{"formula": "a-SiO2 terminated by OH at an areal density of 4.1 nm⁻²", "case": "band of the bend of OH bonded to Si (mixed with the Si-O stretch of OH bonded to Si; the lower in wavenumber of 2 such; one mode per cell) at the reacting site before the step O-H* + O-SiCl3* → (O)2SiCl2* + HCl (earlier: SiCl4 binds at O-H and loses Cl as HCl), simulation cell of 1.5 nm²", "xc": "PBEsol", "remark": "such values missed their lab check in r2SCAN+rVV10; one small patch, and a learned potential made the glass", "harmonic wavenumber [cm-1]": 972}
{"formula": "melt-quenched amorphous InGaZnO4 (quench rate 270 K/ps)", "case": "O atom (bonded to 2 In and 1 Ga; 3.50 Å from the defect) at interstitial H (charge -1; as a hydroxyl; nearest metals Zn at 2.5 Å, In at 2.7 Å, Ga at 2.9 Å, In at 3.0 Å and In at 3.0 Å)", "xc": "r2SCAN", "remark": "not checked against measurements; a learned potential made the glass; it may ionize in a larger cell; metals trap two of the electrons, and in HSE06 such forms are almost never as stable as charge +1; without the cell's charged background, about 0.2 eV higher per unit of positive charge; with the core hole its sign may differ", "initial-state O 1s binding-energy shift (relative to its element's mean in the defect-free film) [eV]": -0.17, "initial-state O 1s binding-energy shift (relative to the same atom without the defect) [eV]": -0.16}
{"formula": "β-Si3N4", "sg": "P63/m", "case": "C on Si's site next to O on N's site, charge -1, C1 symmetry, local vibrational mode: the 2nd highest of 2, mainly a stretch of Si-C, in a phonon gap", "xc": "RPBE at r²SCAN's lattice", "remark": "its lab check passed, but had no case like this; may lie within the host's longitudinal optical band", "harmonic wavenumber [cm-1]": 754}
{"formula": "SiGe:Sn (F-43m, N_Sn = 7.3×10²⁰ cm⁻³, 3.12% of Ge sites)", "case": "ordered-alloy model without spin-orbit coupling, periodic arrangement of neutral dopant atoms, undoped bulk r2SCAN cell dimensions", "xc": "LAK on r²SCAN geometries", "remark": "not checked against measurements", "dopant scattering potential for electrons (rms matrix element times cell volume, between states 0.57 Å⁻¹ apart and 0.04 eV from the band edge) [eV Å³]": 11}
{"formula": "aqueous oxidation of the Si-H bond of Si(OSiH3)3-H (a cluster model of silicon's native oxide) by H2O2 with F⁻", "case": "3 more explicit waters, c(etchant) = 1 mol/L, etchant preassembled, oxidation in multiple steps", "xc": "ωB97M-V/SMD//B3LYP-D4", "remark": "this method missed its lab check; the change with temperature is unreliable; probably too high, as this functional overestimates saddles with a long O-O bond", "Gibbs energy barrier at 80 °C (largest rise from the reactants or any minimum reached first) [kJ/mol]": 125.3, "log10 of the Eyring rate per bond in s⁻¹ (80 °C, 1 mol/L of preassociated etchant)": -5.7}
{"formula": "amorphous In-Ga-Zn-O (In:Ga:Zn = 2:1:1)", "case": "O atom (bonded to 1 In, 1 Ga and 1 Zn; 2.75 Å from the defect) at an O vacancy holding two H (charge +2; as one H on metal and a hydroxyl; the missing O was bonded to 2 Ga and 1 Zn; nearest metals Ga at 1.8 Å, Ga at 1.9 Å, Zn at 2.1 Å, Ga at 2.5 Å and Ga at 3.7 Å)", "xc": "r2SCAN", "remark": "such values missed their lab check; a learned potential made the glass", "quadrupole coupling C_Q of ¹⁷O [MHz]": 4.93, "field-gradient asymmetry η": 0.37}
{"formula": "gaseous NbO2", "case": "name: niobium dioxide", "xc": "binary-encounter-Bethe (BEB) theory on Hartree-Fock orbitals with an ωB97M-V threshold", "remark": "not checked against measurements; Hartree-Fock's electronic state may differ from DFT's", "peak total electron-impact ionization cross section [Å²]": 7.34, "electron energy at the peak of the ionization cross section [eV]": 84}
{"formula": "initially bare W(110), after adsorbing 7.1 O per nm²", "case": "0.85 nm² cell", "xc": "r²SCAN+rVV10", "remark": "from a provisional projection", "mean ICOHP of the intact back bonds to W before the modification (surface W bonded to 1 O of the added atoms) [eV]": -2.60, "mean ICOHP of the intact back bonds to W after the modification (surface W bonded to 1 O of the added atoms) [eV]": -2.42}
{"formula": "CHC(CH)N adsorbed on Mo(111)", "xc": "rev-vdW-DF2", "shortest bond from adsorbate C to surface Mo [Å]": 2.24, "shortest bond from adsorbate N to surface Mo [Å]": 2.08, "C-H bond length within the adsorbate [Å]": 1.10, "longest C-C bond length within the adsorbate [Å]": 1.46, "C-N bond length within the adsorbate [Å]": 1.42}
{"formula": "4H-SiC", "case": "Fe(Si) center, 4H polytype, charge +2, spin 1, on the hexagonal site of Si, about C3v symmetry, nucleus: C with 1 Fe at 1.91 Å and 3 Si at 1.92 to 1.93 Å, 1.91 Å from the atom with the most spin", "xc": "PBEsol on HSE06 geometries", "remark": "may be spin-contaminated", "isotropic ¹³C hyperfine coupling a [MHz]": -5.45, "axial ¹³C hyperfine coupling b (A∥ = a + 2b) [MHz]": -2.71, "net spin on the atom (in its Voronoi cell) [electrons]": 0.024}
{"formula": "Co-terminated B20 CoSi(111) with a flat, clean surface", "case": "as-cut spacing of 0.71 Å from the top layer to the (Si) layer below, primitive surface cell", "xc": "PBEsol + Boltzmann transport", "remark": "the same calculation in r2SCAN missed its lab check on pure metals; leaves out conduction by topological surface states; a lower electronic state was found but not used", "diffuseness 1 - p of electron scattering (share of drift momentum lost, 0 if specular)": 0.498, "added resistivity times thickness per surface of a thick film [μΩ cm nm]": 99.31, "diffuseness 1 - p of electron scattering (share of drift momentum lost, 0 if specular) (before relaxation)": 0.500, "added resistivity times thickness per surface of a thick film (if it were fully diffuse) [μΩ cm nm]": 199.33}
{"formula": "C", "sg": "Fd-3m", "case": "Y(C) center, defects of charge -1, ignoring scattering from mobile carriers", "xc": "HSE06 (partly with r²SCAN force constants) + T-matrix and Boltzmann transport", "remark": "the same calculation in r2SCAN missed its lab check on dopants that give free carriers; from a small supercell, whose images affect the defect strongly", "threshold defect concentration (lowering the lattice thermal conductivity at 300 K by 10%) [cm⁻³]": 1e+18, "threshold defect concentration (lowering the lattice thermal conductivity at 300 K by 50%) [cm⁻³]": 1.4e+19}
{"formula": "Sc3Rh5B2", "sg": "P4/mbm", "case": "structure optimized with r2SCAN", "xc": "r2SCAN", "ballistic conductance per area (across the (001) plane) [×10¹⁵ S/m²]": 0.568, "ballistic conductance per area (across the (100) plane) [×10¹⁵ S/m²]": 0.298, "ballistic conductance per area (across the (110) plane) [×10¹⁵ S/m²]": 0.272, "ballistic conductance per area (across the (101) plane) [×10¹⁵ S/m²]": 0.560, "ballistic conductance per area (across the (111) plane) [×10¹⁵ S/m²]": 0.552}
{"formula": "clean Ru(0001) surface", "case": "reaction butanal → C4H7O* + H* (by C-H scission), 1.01 nm² supercell, gas pressure 10 Pa", "xc": "transition-state theory on optB88-vdW//r²SCAN+rVV10", "remark": "r2SCAN+rVV10 missed its lab check on sticking probabilities; assumes that the H is carried off", "log10 of the net rate per site in s⁻¹, ignoring competing reactions (150 °C)": 4.5, "log10 of the net rate per site in s⁻¹, ignoring competing reactions (250 °C)": 4.4, "log10 of the net rate per site in s⁻¹, ignoring competing reactions (350 °C)": 4.4, "log10 of the net rate per site in s⁻¹, ignoring competing reactions (450 °C)": 4.4}
{"formula": "P42/nmc tetragonal HfO2, La on 6.25% of cation sites, compensating O vacancies on 1.56% of O sites", "case": "coherent with the (111) plane of the polar phase at +2% biaxial strain, in its own most stable orientation, one SQS supercell (Hf30La2O63)", "xc": "r²SCAN+rVV10", "remark": "the tetragonal cell is distorted, and is tetragonal only on average", "mean Bader charge of La [e]": 2.16, "mean Bader charge of Hf [e]": 2.73, "mean Bader charge of O [e]": -1.37}
{"formula": "gaseous In(allyl)2", "case": "name: bis(allyl)indium", "xc": "binary-encounter-Bethe (BEB) theory on Hartree-Fock orbitals with an ωB97M-V threshold", "remark": "not checked against measurements", "total electron-impact ionization cross section at 8 eV [Å²]": 0.341, "total electron-impact ionization cross section at 10 eV [Å²]": 1.22, "total electron-impact ionization cross section at 12 eV [Å²]": 2.35, "total electron-impact ionization cross section at 15 eV [Å²]": 4.36, "total electron-impact ionization cross section at 20 eV [Å²]": 8.32, "total electron-impact ionization cross section at 30 eV [Å²]": 14.0}
{"formula": "BaHg", "sg": "Pm-3m", "case": "structure optimized with r2SCAN", "xc": "r²SCAN+SOC", "product ρλ of resistivity and mean free path (constant mean free path) [×10⁻¹⁶ Ω m²]": 16.6}
{"formula": "amorphous In-Ga-Zn-O (In:Ga:Zn = 1:1:4)", "case": "Zn atom (bonded to 4 O; 3.39 Å from the defect) at an O vacancy holding one H (charge +1; as H on metal; the missing O was bonded to 1 In, 1 Ga and 2 Zn; nearest metals Ga at 1.9 Å, Zn at 2.0 Å, In at 2.5 Å, Zn at 2.6 Å and Zn at 3.3 Å)", "xc": "LAK on r²SCAN geometries", "remark": "such values missed their lab check; a learned potential made the glass", "quadrupole coupling C_Q of ⁶⁷Zn [MHz]": 25.5}
{"formula": "acid attack by aqueous H3O⁺ on the silicon nitride model cluster Si(NH2)F2-NH2 with hydrolysis of its Si–N bond", "case": "microsolvated by 3 extra waters, 1 mol/L etchant, associative route", "xc": "r²SCAN-D4/SMD//B3LYP-D4", "remark": "this method missed its lab check; another path, with a much lower barrier, may be taken instead; ωB97M-V's Si-N barriers are far below those from measured etch rates", "Gibbs energy barrier at 25 °C (largest rise from the reactants or any minimum reached first) [kJ/mol]": 57.0, "log10 of the Eyring rate per bond in s⁻¹ (25 °C, 1 mol/L of etchant)": 2.8}
{"formula": "bixbyite In2O3", "sg": "Ia-3", "case": "C2-symmetric In site", "xc": "PBEsol", "on-site force constant of In (softest direction) [eV/Å²]": 12.3, "on-site force constant of In (intermediate direction) [eV/Å²]": 15.7, "on-site force constant of In (stiffest direction) [eV/Å²]": 18.3}
{"formula": "an isolated pair of neutral Cl and Cs atoms", "case": "lowest electronic state found, relative to the separate atoms", "xc": "scalar-relativistic ωB97M-V", "remark": "not checked against measurements", "interaction energy (0.6 Å apart) [eV]": 966.9, "interaction energy (0.7 Å apart) [eV]": 586.4, "interaction energy (0.8 Å apart) [eV]": 380.9, "interaction energy (0.9 Å apart) [eV]": 258.3, "interaction energy (1 Å apart) [eV]": 178.7, "interaction energy (1.1 Å apart) [eV]": 124.3}
{"formula": "zinc-blende GeSi", "case": "Ba(Si) center", "xc": "HSE06", "remark": "not converged with the cell's size; a charge may not be stable", "transition level above valence band (0/-1) [eV]": 0.73, "transition level below conduction band (0/-1) [eV]": 0.36}
{"formula": "amorphous SiOCN with 11% H (modelled as Si40O40N18C10H14)", "case": "reaction Si-O + H2O → Si-OH + H-O of one molecule with one Si-O bond, at one 1.62 Å bond picked as typical, with the attacked Si bonded to 3 O and 1 N, and the leaving O to 2 Si at an angle of 120° to the bond", "xc": "rev-vdW-DF2 on r²SCAN+rVV10 geometries", "remark": "barely checked against measurements; the glass is a bond-switching model; probably about 0.2 eV too low, to judge by coupled cluster on molecules; the attacked bond doesn't fully break", "transition-state energy (relative to the free gas and the empty glass) [eV]": 1.61, "activation barrier (from the molecule's lowest state beside the bond) [eV]": 2.18}
{"formula": "P adatom on a freestanding h-BN monolayer", "xc": "r²SCAN+rVV10", "most stable charge with Fermi level in mid gap [e]": 0.00}
{"formula": "electron-impact ion-pair formation from gas-phase C2F5COF producing CF2CFO⁻ and CF3⁺", "case": "parent molecule: pentafluoropropionyl fluoride", "xc": "r²SCAN-D4//ωB97X-D3(BJ)", "remark": "not checked against measurements", "thermochemical threshold energy at 0 K [eV]": 10.40}
{"formula": "a-Al2O3 with an OH site density of 7.2 sites/nm²", "case": "reaction GeCl4 → GeCl3* + Cl*, 1.11 nm² supercell, gas pressure 10 Pa", "xc": "transition-state theory on rev-vdW-DF2//r²SCAN+rVV10", "remark": "this method missed its lab check on sticking probabilities; a lower path may exist; includes a surface proton's move; one patch of a glass that a learned potential made; the saddle may be that of another motion; the slab has a lower form; with estimated vibrations", "log10 of the rate constant of the reaction from the adsorbed state in s⁻¹ (250 °C)": 5.1}
{"formula": "diamond cubic Si", "sg": "Fd-3m", "case": "Zr(i) center, in the lowest-lying minimum on its diffusion path", "xc": "r2SCAN", "remark": "this method missed its lab check", "relaxation volume (charge +1, Fermi level at the valence band top) [Å³]": 16.2, "relaxation volume (charge +1, Fermi level at the conduction band bottom) [Å³]": 13.4}
{"formula": "hydrogenated amorphous silicon carbonitride (SiCN:H) with 39% H (modelled as Si36N22C28H54)", "case": "reaction Si-C + NH3 → Si-NH2 + H-C of one molecule with one Si-C bond, at one 1.89 Å bond picked for a low product, with the attacked Si bonded to 1 H, 1 N and 2 C, and the leaving C to 1 H and 3 Si at angles of 90°, 110° and 146° to the bond", "xc": "transition-state theory on r²SCAN+rVV10", "remark": "not checked against measurements; the glass is a bond-switching model; rough, as the saddle's unstable mode wasn't resolved; no tunnelling or back reaction", "log10 of the prefactor in s⁻¹ (including the zero-point term, 900 °C)": 9.8}
{"formula": "a-InGaZnO (In:Ga:Zn = 2:3:1) with one O atom replaced by Cl", "case": "charge -1, as a chloride ion, with two electrons trapped near it, with Cl bonded to In at 2.51 Å, In at 2.64 Å, Ga at 2.65 Å, In at 2.86 Å", "xc": "r2SCAN", "remark": "a learned potential made the glass; the ion has left its site, so it's more like an interstitial near a neutral vacancy", "highest harmonic wavenumber of the defect's atoms, with the host held [cm-1]": 290, "Bader charge of that Cl [e]": -0.68}
{"formula": "elementary step CH3CCHCCH2* + * → CH2CCHCCH2* + H* on θ-CuAl2(001) with Al termination", "xc": "r²SCAN+rVV10//rev-vdW-DF2", "remark": "not checked against measurements", "reaction energy (each species adsorbed separately) [eV]": 0.68}
{"formula": "3C-SiC (F-43m) containing 1.5×10²¹ cm⁻³ of substitutional Bi_Si (3.12% of the Si sublattice)", "case": "periodic dopants in charge state q = 0, undoped lattice parameters from r2SCAN, w/o SOC", "xc": "r2SCAN", "remark": "not checked against measurements", "Fermi level above the conduction band edge [eV]": 0.619}
{"formula": "TiN(100) surface carrying 16.8 adsorbed bromine atoms per nm², with no adsorbates beforehand", "case": "removal of one surface atom as TiBr4(g), cell area 0.71 nm²", "xc": "rev-vdW-DF2//r²SCAN+rVV10", "remark": "not checked against measurements; a rebuilt layer, which a real surface needn't reach; an upper bound; the slab may be too thin", "removal energy (at the easiest site found, with any ligands taken from the surface) [eV]": 1.48}